fluorinated (001) surface of monoclinic HfO2 with 7.6 bridging F per nm², recoil ejection of HfF2 from the surface, outward-normal kick to the whole HfF2 group incl. shared ligands, 4 Hf-O and 2 F-Hf bonds to the surface, Hf 1.13 Å below the highest atom, 1.06 nm² cell, 0 K, one trajectory, 15.49 eV recoil, departing fragment = kicked atoms plus ligands that stayed on them, minus any that broke away by r2SCAN molecular dynamics (remark: may be off, as the trajectory didn't conserve energy well) => peak restoring force F_max on the ejecting fragment 6.56 eV/Å, rise of the departing fragment at the greatest force 0.46 Å
dissociation of adsorbed Pt(CH3)2(CO)2 into adsorbed Pt(CH2)(CH3)(CO)2 and adsorbed H on the Si-terminated (011) surface of PtSi (b < a < c setting) precovered with 5.7 I per nm², in-plane cell area 1.58 nm² by harmonic transition-state theory on optB88-vdW//rev-vdW-DF2 (remark: the same calculation in rev-vdW-DF2 missed its lab check on clean surfaces' barriers; the surface itself rearranges; may be too fast, as any rise to the separated fragments isn't counted) => log10 of the forward rate constant in s⁻¹ at 200 °C -14.2, log10 of the forward rate constant in s⁻¹ at 300 °C -9.7, log10 of the forward rate constant in s⁻¹ at 400 °C -6.4, log10 of the probability of reaction per impinging gas molecule at 300 °C, provided the layer does not block it -22.0
amorphous SiO2 with 4.1 × 10¹⁴ F atoms/cm², etch step (*O)3SiF + CH3F(g) → (*O)2SiF2 + *OCH3 (CH3F breaking the Si-O back bond), at the silicon atom that originally has one 1.56 Å Si-F bond and 1.61, 1.62 and 1.64 Å Si-O bonds, losing the 1.61 Å bond, 1.45 nm² per cell by transition-state theory on HSE06-D3(BJ)//r2SCAN+rVV10 (remark: r2SCAN+rVV10 missed its lab check on barriers; one patch of a glass that a learned potential made; one site of one small amorphous model; other bonds change too; the surface is metastable, as it has a lower form) => log10 reaction rate (s⁻¹ per free site, from gas, 1 Torr, 25 °C) -42.1, log10 reaction rate (s⁻¹ per free site, from gas, 1 Torr, 250 °C) -23.1, log10 reaction rate (s⁻¹ per free site, from gas, 1 Torr, 600 °C) -12.8, log10 of the elementary-step rate constant in s⁻¹ from the adsorbed state at T = 25 °C -36.4, log10 of the elementary-step rate constant in s⁻¹ from the adsorbed state at T = 250 °C -15.7, log10 of the elementary-step rate constant in s⁻¹ from the adsorbed state at T = 600 °C -4.6
isolated In adatom on the clean (010) surface of NiSi (space group Pnma, shortest axis b) by RPBE (remark: the same calculation in r2SCAN+rVV10 missed its lab check on barriers; probably depends on the cell's size; the thin slab distorts; the surface is metastable, as it has a lower form) => lowest hopping diffusion barrier 0.380 eV, second-lowest directional hopping barrier for surface diffusion 0.546 eV
oxygen vacancy with 2 incorporated hydrogen atoms near the interface of amorphous SiO2 on amorphous InGaZnO4, depth in a-InGaZnO4 = 3.1 Å, relative to interface 2 by r2SCAN (remark: one site in one model; not checked against measurements) => binding energy of 2 H atoms relative to separate interstitials 6.0 Å into amorphous InGaZnO4 (positive if bound), Fermi level at the amorphous InGaZnO4 conduction-band edge -0.47 eV
amorphous In-Zn oxide (In:Zn = 1:2), O atom (bonded to 1 In and 3 Zn; 3.86 Å from the defect) at interstitial H (charge -1; as a hydroxyl; nearest metals Zn at 2.2 Å, Zn at 2.2 Å, Zn at 2.6 Å, In at 2.7 Å and In at 2.9 Å) by LAK on r2SCAN geometries (remark: such values missed their lab check; a learned potential made the glass; it may ionize in a larger cell; metals trap two of the electrons, and in HSE06 such forms are almost never as stable as charge +1) => oxygen-17 quadrupolar coupling C_Q -1.10 MHz
4-atom Bi cluster on the Ag(111) surface, lowest-energy isomer identified, without surface reaction by r2SCAN+rVV10 (remark: this method missed its lab check) => energy gain per atom on clustering of isolated adatoms (positive if clustering is favourable) 0.45 eV, energy to remove one atom from the cluster as an isolated adatom 0.52 eV, per-atom atomization energy of the supported cluster, to free atoms and the bare surface 2.89 eV, reaction energy for dissociation into adsorbed fragments of 2 and 2 atoms 0.95 eV
the aqueous cleavage of the Si-C bond of Si(CH3)(OH)2-CH3 (a cluster model of a low-k organosilicate) by HF, 3 further explicit waters, etchant at 1 mol/L, an alternative to the lowest path found, dissociative path by ωB97M-V/SMD//B3LYP-D4 (remark: this method missed its lab check; rough, as a constrained structure stands in for a saddle) => maximum Gibbs energy rise from the reactants or any minimum to a later transition state at 25 °C 166.5 kJ/mol
slab model of the tetragonal Hf0.5Zr0.5O2 (101) surface (P42/nmc, free-standing, 5 cation layers), indices in the a, b, c = 3.6, 3.6, 5.2 Å setting, Hf/Zr alternating plane by plane, after adsorption of 3 HCl per side per 45 Å² cell by r2SCAN+rVV10 (remark: not checked against measurements; it may have no barrier to the lower form; sensitive to the arrangement of H; only metastable) => relative change in interlayer spacing from the bulk value for cation layers 2 and 3 (layer 1 at the face with the higher vacuum level) 1.7 %, relative change in interlayer spacing from the bulk value for cation layers 3 and 4 (layer 1 at the face with the higher vacuum level) 1.2 %
boron in place of an tungsten atom in amorphous W50Si20N30, unweighted average over sites by r2SCAN (remark: not checked against measurements; a learned potential made the glass; some hops don't start from their lowest state; the glass settled further at some sites; sites were chosen for an easy hop of the host's atom) => migration barrier into a neighboring W vacancy 1.56 eV
a free-standing (101) film of 6 cation layers cut from anatase (I41/amd) TiO2, 2×1 cell, bare, doped with 1 Al for Ti and 1 interstitial H per 39 Å² cell, dopants in the second cation layer by r2SCAN on r2SCAN+rVV10 geometries (remark: the same calculation in r2SCAN+rVV10 missed its lab check) => E_seg (referenced to the film center, negative if favorable) -0.096 eV per Al
Ni(cyclo-CCHCHCHCH)(NO) adsorbed on the Al termination of Ni2Al3(10-11) by optB88-vdW//rev-vdW-DF2 (remark: the same calculation in rev-vdW-DF2 missed its lab check; some starts fell apart, so it may be short-lived) => energy of formation from Ni(s), CH4(g), NH3(g), H2O(g) and H2(g) 6.01 eV
bulk solid ScF3 (Pm-3m), etch reaction ScF3(s) + NMe3(g) → ScF3(NMe3)(g) by RPBE//r2SCAN+rVV10 (remark: only r2SCAN+rVV10 has a lab check's verdict) => net reaction energy per atom removed 1.27 eV
In diffusion in Ir (bulk) by PBEsol (remark: the same calculation in r2SCAN missed its lab check) => activation energy for diffusion (including any defect formation energy) 4.28 eV
Si-Si bond cleavage in SiH2(SiH3)-SiH3 (a cluster model of silicon) by HF in aqueous solution, reactants plus 4 explicit H2O, etchant conc. 1 M, direct non-adduct route by r2SCAN-D4/SMD//B3LYP-D4 (remark: this method missed its lab check) => ΔG of the reactant complex vs. separated reactants (25 °C) 30.2 kJ/mol, Gibbs energy at 25 °C of the activated complex (forming Si···F, breaking Si···Si, transfer of 3 H) minus that of the isolated reactants 106.0 kJ/mol, ΔG of the product complex vs. separated reactants (25 °C) -29.5 kJ/mol
unsupported slab model of β-Ga2O3(001) built from 3 cation layers of the C2/m crystal, clean slab, indexed to a 12.2 × 3.0 × 5.8 Å bulk cell by LDA on r2SCAN+rVV10 geometries (remark: not checked against measurements; it may have no barrier to the lower form; only metastable) => magnitude of the vacuum-level offset between the two faces 0.34 eV